{"formula": "Cs2RbK2CuSb2", "sg": "R-3m", "xc": "r2SCAN+rVV10 shifted to the HSE06 gap", "refractive index perpendicular to the c axis at 589 nm": 3.04, "nc(589 nm)": 3.78}
{"formula": "wurtzite boron phosphide", "xc": "r2SCAN shifted to the HSE06 gap", "refractive index perpendicular to the c axis at 589 nm": 2.92, "nc(589 nm)": 3.00, "observed": "BP (F-43m): refractive index = 3.34 (at 458 nm, 298 K, Brewster angle); BP (zincblende, F-43m): refractive index = 3.1 (visible range)"}
{"formula": "Li2PaNpO6", "sg": "R-3", "xc": "r2SCAN shifted to the HSE06 gap", "refractive index perpendicular to the c axis at 589 nm": 2.08, "nc(589 nm)": 2.11}
{"formula": "NbVO4", "sg": "C2/c", "xc": "r2SCAN+U shifted to the HSE06 gap", "refractive index n along [010] at λ = 589 nm": 2.51, "n (λ = 589 nm, E at 7° to c)": 2.69, "index of refraction at 589 nm approximately perpendicular to the bc-plane": 2.82}
{"formula": "AcY₂K₃O₆", "sg": "C2/m, no. 12", "xc": "r2SCAN shifted to the HSE06 gap", "n (λ = 589 nm, E at 31° to c)": 1.78, "refractive index n along [010] at λ = 589 nm": 1.86, "refractive index at 589 nm in a direction 48° from the a axis": 1.87}
{"formula": "barium fluoride", "sg": "P6₃/mmc, no. 194", "xc": "r2SCAN shifted to the HSE06 gap", "refractive index perpendicular to the c axis at 589 nm": 1.61, "nc(589 nm)": 1.58, "observed": "BaF2 (Fm-3m): refractive index = 1.5 (rounded value), refractive index = 1.5 (emission peak 310 nm)"}
{"formula": "BaMgTe2", "sg": "Pnma", "xc": "r2SCAN+rVV10 shifted to the HSE06 gap", "na(589 nm)": 2.77, "refractive index n along [010] at λ = 589 nm": 2.66, "nc(589 nm)": 2.70}
{"formula": "Al₅AuTe₈", "sg": "P4̄2m, no. 111", "xc": "r2SCAN+rVV10 shifted to the HSE06 gap", "refractive index perpendicular to the c axis at 589 nm": 3.18, "nc(589 nm)": 3.32}
{"formula": "PdZnCdF₆", "sg": "P3̄1c, no. 163", "xc": "r2SCAN shifted to the HSE06 gap", "refractive index perpendicular to the c axis at 589 nm": 1.63, "nc(589 nm)": 1.59}
{"formula": "CaAsF₇", "sg": "P1̄, no. 2", "xc": "r2SCAN shifted to the HSE06 gap", "n (λ = 589 nm, E at 33° to b)": 1.44, "refractive index at 589 nm in a direction 29° from the a axis": 1.46, "n (λ = 589 nm, E at 50° to c)": 1.46}
{"formula": "TlRb₃I₄", "sg": "I4/mmm, no. 139", "xc": "r2SCAN shifted to the HSE06 gap with spin–orbit coupling", "refractive index perpendicular to the c axis at 589 nm": 1.98, "nc(589 nm)": 1.94}
{"formula": "Bi₃B₅O₁₂", "sg": "Pnma, no. 62", "xc": "r2SCAN+rVV10 shifted to the HSE06 gap", "na(589 nm)": 1.95, "refractive index n along [010] at λ = 589 nm": 2.00, "nc(589 nm)": 2.02}